1. P-62m CaAgP(10-10) on P4/nbm BaAl2Te4(100): r2SCAN+rVV10 work of separation 0.88 J/m², shortest distance across 2.38 Å, interface dipole -1.06 eV
2. YPt3/6H-SiC(000-1) Schottky contact: r2SCAN with HSE06 band edges (remark: this method failed its lab check) electron barrier 1.00 eV, hole barrier 1.91 eV
3. Pna21 LiB3O5(210) on C2/c BiO2(100): r2SCAN+rVV10 with HSE06 band edges valence offset (film less substrate) -0.85 eV, conduction offset (film less substrate) 5.26 eV
4. substitutional Ga on Ge or Si sites at the Si0.75Ge0.25/Si(001) interface, 1.69×10¹⁴ per cm²: HSE06 hybrid DFT (remark: the alloy is an ordered stand-in) segregation energy (from the interior of Si) -0.17 eV, segregation energy (from the interior of Si0.75Ge0.25) 0.04 eV, partition energy (inside Si0.75Ge0.25 less inside Si) -0.21 eV